We ran r²SCAN on the (H_i + Sn_Ga) complex in wurtzite GaN (No. 186) (total magnetic moment 0 μB for q = +2 and 1 μB for q = +1, metastable configuration at q = +2) (remark: one charge is never the lowest (negative U); the pair isn't bound at some charges) and found that its mass-weighted lattice relaxation ΔQ between the +2 and +1 charge states is 4.46 amu^½ Å and its maximum atomic displacement between charge states +2 and +1 is 0.93 angstrom.